r²SCAN+rVV10 gives an O atom (bonded to H and C; accepting an H bond from O, donating an H bond to O) of intact adsorbed hexafluoroacetylacetone (enol) on hydroxylated (-111) surface of monoclinic HfO2 (2.3 terminal OH/nm², 2.3 bridging OH/nm², 2.3 H2O/nm²) (at a coverage of 0.76/nm²) (remark: at best metastable, as a reacted form is lower; a bond of the surface opens) a bond length O-H of 1.00 Å, a bond length O-C of 1.41 Å, a hydrogen-bond length from H to its acceptor (accepted from O) of 1.64 Å, a hydrogen-bond length from H to its acceptor (donated to O) of 1.64 Å and a height above the adsorbate-free surface's top heavy atom of 1.1 Å.
r²SCAN+rVV10 predicts that an O atom (in a molecule with no bond to the surface; bonded to H and Si; accepting 2 H bonds from O, donating an H bond to O) of intact adsorbed SiMe3(OH) on α-cristobalite SiO2 (101) with silanol number αOH = 4.9 nm⁻² (single silanols) (at a coverage of 0.61/nm²) has a bond length O-H of 0.98 Å, a bond length O-Si of 1.69 Å, a shortest hydrogen-bond length from H to its acceptor (accepted from O) of 1.77 Å, a hydrogen-bond length from H to its acceptor (donated to O) of 1.80 Å and a height above the adsorbate-free surface's top heavy atom of 1.0 Å.